Computed values

Crystal; Space group; Method; Result
ZnBeS2; Cm; DFT (r2SCAN); "rms displacement along one axis at 298 K (Zn) 0.093 Å; rms displacement along one axis at 298 K (Be) 0.092 Å; rms displacement along one axis at 298 K (S) 0.079 Å"
LaYGa2O6; Pmc21; DFT (r2SCAN); "rms displacement along one axis at 298 K (La) 0.067 Å; rms displacement along one axis at 298 K (Y) 0.068 Å; rms displacement along one axis at 298 K (Ga) 0.060 Å; rms displacement along one axis at 298 K (O) 0.076 Å"
ZnAlPS; R3m; DFT (r2SCAN); "rms displacement along one axis at 298 K (Zn) 0.102 Å; rms displacement along one axis at 298 K (Al) 0.086 Å; rms displacement along one axis at 298 K (P) 0.083 Å; rms displacement along one axis at 298 K (S) 0.087 Å"
SrCa3S4; Cmmm, orthorhombic; DFT (r2SCAN); "rms displacement along one axis at 298 K (Sr) 0.085 Å; rms displacement along one axis at 298 K (Ca) 0.091 Å; rms displacement along one axis at 298 K (S) 0.088 Å"
MnPtS4; C2/m, monoclinic; r2SCAN+rVV10; "rms displacement along one axis at 298 K (Mn) 0.088 Å; rms displacement along one axis at 298 K (Pt) 0.077 Å; rms displacement along one axis at 298 K (S) 0.089 Å"
Ba5Sm8Mn4O21; I4/m, tetragonal; r2SCAN+U; "rms displacement along one axis at 298 K (Ba) 0.094 Å; rms displacement along one axis at 298 K (Sm) 0.065 Å; rms displacement along one axis at 298 K (Mn) 0.074 Å; rms displacement along one axis at 298 K (O) 0.093 Å"
CuAuSn; I4/mmm, tetragonal; DFT (r2SCAN); "rms displacement along one axis at 298 K (Cu) 0.152 Å; rms displacement along one axis at 298 K (Au) 0.107 Å; rms displacement along one axis at 298 K (Sn) 0.105 Å"
Ba3W2O9; R-3c, rhombohedral; DFT (r2SCAN); "rms displacement along one axis at 298 K (Ba) 0.106 Å; rms displacement along one axis at 298 K (W) 0.088 Å; rms displacement along one axis at 298 K (O) 0.109 Å"
D019 MoCo3; P63/mmc; DFT (r2SCAN); "rms displacement along one axis at 298 K (Mo) 0.056 Å; rms displacement along one axis at 298 K (Co) 0.060 Å"
TiW7; Im-3m, cubic; DFT (r2SCAN); "rms displacement along one axis at 298 K (Ti) 0.054 Å; rms displacement along one axis at 298 K (W) 0.047 Å"
Ag2BeSnSe4; I-4; r2SCAN+rVV10; "rms displacement along one axis at 298 K (Ag) 0.183 Å; rms displacement along one axis at 298 K (Be) 0.126 Å; rms displacement along one axis at 298 K (Sn) 0.114 Å; rms displacement along one axis at 298 K (Se) 0.128 Å"
HgCd3O4; Pmn21, orthorhombic; DFT (r2SCAN); "rms displacement along one axis at 298 K (Hg) 0.147 Å; rms displacement along one axis at 298 K (Cd) 0.125 Å; rms displacement along one axis at 298 K (O) 0.124 Å"
CaSb4Te7; P-3m1, trigonal; r2SCAN+rVV10; "rms displacement along one axis at 298 K (Ca) 0.107 Å; rms displacement along one axis at 298 K (Sb) 0.122 Å; rms displacement along one axis at 298 K (Te) 0.107 Å"
Ba3Al2As4; Pnma, orthorhombic; r2SCAN+rVV10; "rms displacement along one axis at 298 K (Ba) 0.111 Å; rms displacement along one axis at 298 K (Al) 0.097 Å; rms displacement along one axis at 298 K (As) 0.101 Å"
Mg2CdTeSe2; Cmc21, orthorhombic; r2SCAN+rVV10; "rms displacement along one axis at 298 K (Mg) 0.132 Å; rms displacement along one axis at 298 K (Cd) 0.145 Å; rms displacement along one axis at 298 K (Te) 0.126 Å; rms displacement along one axis at 298 K (Se) 0.121 Å"
copper aluminate; I41/amd, tetragonal; DFT (r2SCAN); "rms displacement along one axis at 298 K (Cu) 0.099 Å; rms displacement along one axis at 298 K (Al) 0.062 Å; rms displacement along one axis at 298 K (O) 0.064 Å"
AgIrCl2F4; C2/m, monoclinic; DFT (r2SCAN); "rms displacement along one axis at 298 K (Ag) 0.157 Å; rms displacement along one axis at 298 K (Ir) 0.120 Å; rms displacement along one axis at 298 K (Cl) 0.146 Å; rms displacement along one axis at 298 K (F) 0.172 Å"
NdAl3(BO3)4; C2/c; DFT (r2SCAN); "rms displacement along one axis at 298 K (Nd) 0.070 Å; rms displacement along one axis at 298 K (Al) 0.059 Å; rms displacement along one axis at 298 K (B) 0.063 Å; rms displacement along one axis at 298 K (O) 0.072 Å"
Cu4O(PO4)2; Pnma, orthorhombic; DFT (r2SCAN); "rms displacement along one axis at 298 K (Cu) 0.093 Å; rms displacement along one axis at 298 K (P) 0.071 Å; rms displacement along one axis at 298 K (O) 0.096 Å"
Cs2K2TeO5; P42/mnm, tetragonal; DFT (r2SCAN); "rms displacement along one axis at 298 K (Cs) 0.143 Å; rms displacement along one axis at 298 K (K) 0.122 Å; rms displacement along one axis at 298 K (Te) 0.090 Å; rms displacement along one axis at 298 K (O) 0.128 Å"
KHC3O2; P21/c, monoclinic; DFT (r2SCAN); "rms displacement along one axis at 298 K (K) 0.155 Å; rms displacement along one axis at 298 K (H) 0.202 Å; rms displacement along one axis at 298 K (C) 0.139 Å; rms displacement along one axis at 298 K (O) 0.162 Å"
MnPd4; I4/m, tetragonal; DFT (r2SCAN); "rms displacement along one axis at 298 K (Mn) 0.084 Å; rms displacement along one axis at 298 K (Pd) 0.076 Å"
CuMnO2; C2/m, monoclinic; r2SCAN+U; "rms displacement along one axis at 298 K (Cu) 0.113 Å; rms displacement along one axis at 298 K (Mn) 0.072 Å; rms displacement along one axis at 298 K (O) 0.080 Å"
marcasite-type osmium ditelluride; -; DFT (r2SCAN); "rms displacement along one axis at 298 K (Os) 0.053 Å; rms displacement along one axis at 298 K (Te) 0.059 Å"